Calculated properties

According to transition-state theory on HSE06-D3(BJ)//r2SCAN+rVV10, the etch step (*O)2Si(OH)2 + HF(g) → (*O)SiF(OH)2 + *OH (HF breaking the Si-O back bond, with a neighbouring group of the surface as the proton's relay) on hydroxylated low-quartz SiO₂(0001) with 9.7 geminal Si-OH per nm² (in-plane supercell area: 1.44 nm2) (remark: r2SCAN+rVV10 missed its lab check on barriers; a higher saddle may lie on the way) has a log10 of the pseudo-first-order rate constant in s⁻¹ per free site, from the gas at 1 Torr and 25 °C of -21.0, a log10 of the pseudo-first-order rate constant in s⁻¹ per free site, from the gas at 1 Torr and 250 °C of -11.2, a log10 of the pseudo-first-order rate constant in s⁻¹ per free site, from the gas at 1 Torr and 600 °C of -5.9, a log10 of the unimolecular rate constant in s⁻¹ at 25 °C, adsorbed state to transition state of -19.5, a log10 of the unimolecular rate constant in s⁻¹ at 250 °C, adsorbed state to transition state of -6.0 and a log10 of the unimolecular rate constant in s⁻¹ at 600 °C, adsorbed state to transition state of 1.2.